Calculated properties

crystal, case, method, remark, result
SiO₂ on (001)-oriented Si (structure model 3), "Si dangling bond (backed by three Si, a centre of the Pb family) near the interface, 0.9 Å into the Si from interface 1, total charge 0, reaction: Si-H + HF → Si-F + H2", r2SCAN+rVV10, one path at one site in one model; not checked against measurements, forward barrier 1.53 eV
baddeleyite (zirconium dioxide), "S substitutional on O (SO), charge -1, spin 1/2, on the O site with 3 Zr at a mean 2.09 Å, about C1 symmetry, nucleus: Zr with 6 O at 2.15 to 2.29 Å and 1 S at 2.42 Å, with the most spin", r2SCAN on HSE06 geometries, "hardly checked against measurements for such a metal; much of the isotropic part may be the PAW potential's error; the isotropic part is numerically unsure by about 3 MHz; the orbital term is left out, and may be large; the isotropic part lacks core polarization; in a test radical the isotropic part was over 25% off the all-electron value", isotropic ⁹¹Zr hyperfine coupling a 46.0 MHz